Computed values

Ba5Bi2O2 in Cc / r2SCAN+rVV10 / bulk modulus 34 GPa
stannite copper cadmium tin sulphide(001) slab in I-42m, no. 121 / r2SCAN+rVV10 (remark: may be polar) / surface energy 1.19 J/m²
TaBSe in R-3m / optB86b-vdW / theoretical band gap 0.00 eV
CsSb2F7 in C2/c / an optimally tuned hybrid (PBE-based, with a spin-orbit correction) / theoretical excess of the least direct gap over the band gap, by the optimally tuned hybrid 0.05 eV
ZrNi2Be3 in P6/mmm / r2SCAN+rVV10 / ratio of the second-greatest to the greatest of the three principal plasma energies 0.57 / share of sunlight that a flat surface absorbs 36 % / transmittance of daylight through a film 10 nm thick 30 % / plasmonic quality −ε1/ε2 at 633 nm 0.48 / reflectance at 633 nm 60 % / contrast of the reflectance between polarisations at 633 nm 14 points
Rb₂CoCl₅ in P4/mmm, no. 123 / r2SCAN+U / density 2.84 g/cm³ / energy above competing phases 51 meV/atom
Y3InO6 in Cmc21 / DFT-r2SCAN / lattice thermal conductivity along a at 300 K by the Boltzmann equation in r2SCAN 3.21 W/(m K) / lattice thermal conductivity along b at 300 K by the Boltzmann equation in r2SCAN 3.12 W/(m K) / lattice thermal conductivity along c at 300 K by the Boltzmann equation in r2SCAN 4.55 W/(m K) / free path beyond which half of the heat is carried at 300 K by the Boltzmann equation in r2SCAN 20.0 nm / mean lattice thermal conductivity with one isotope of each element at 300 K by the Boltzmann equation in r2SCAN 3.63 W/(m K) / share of the heat-carrying phonons' scattering that is by four-phonon collisions at 300 K by the Boltzmann equation in r2SCAN 8.8 %
BiMgO₃ in P2₁/c, no. 14 / DFT-r2SCAN / density 7.30 g/cm³ / energy above competing phases 117 meV/atom / cohesive energy 4.24 eV/atom